Computed values

Calculations on an O atom (bonded to C, and to Si of the surface) of intact adsorbed HCOOH on dried a-SiO2 slab with a free OH coverage of 1.4 nm⁻² and strained Si exposed at the surface (surface concentration Γ = 0.69 nm⁻²) with PBEsol ΔSCF on r²SCAN+rVV10 geometries (remark: its lab check passed, but had no case like this; one small patch, and a learned potential made the glass; the surface is metastable, as it has a lower form; at best metastable, as a reacted form is lower; less sure, as electrons probably drifted into a level that the hole pulls down) yield a binding energy Eb of the oxygen 1s level with respect to the vacuum level of the surface without adsorbates (calibrated to one measured line) of 540.91 eV and an O 1s binding energy shift relative to the substrate peak of 2.74 eV.